| crystal | symmetry | case | theory | remark | result |
|---|---|---|---|---|---|
| rhombohedral Al2In2N7Sc3 | R-3m | biaxial ε_∥ = -1%, (0001) plane | GGA-PBEsol | - | average volume per atom 10.6 A^3/atom |
| Hf2SSe3 | P-1 | - | r²SCAN | doubtful: it includes the strain energy of another functional's geometry | ΔE_f -1.62 eV/atom |